Formula & Symmetry & Theory & Remark & ΔH$_{mix}$ relative to Ga$_{4}$TeSe$_{3}$ (P3m1) and Ga$_{4}$TeS$_{3}$ (P3m1) [meV per atom] \\
\hline
ordered GaTe$_{0.25}$Se$_{0.125}$S$_{0.625}$ & #156 & PET-OMat-S+D3(BJ) (machine-learned potential) & doubtful: the cell and its end members may not have kept one structure & 3.382 \\